Calculated properties

Crystal & Symmetry & Case & Method & Remark & Result \\
\hline
HfZrCN & P4/mmm & - & PET-OMat-S (machine-learned potential) & - & softest optical mode frequency at q = 0 (negative if unstable) 182.1 cm-1 \\
ordered SnS$_{1.5}$Te$_{0.5}$ & P3m1, No. 156 & antimony replacing tellurium, 1 in 4 & PET-MAD-S 1.6 (machine-learned potential) & doubtful: it includes the strain energy of another functional's geometry & energy of substitution 0.4 eV \\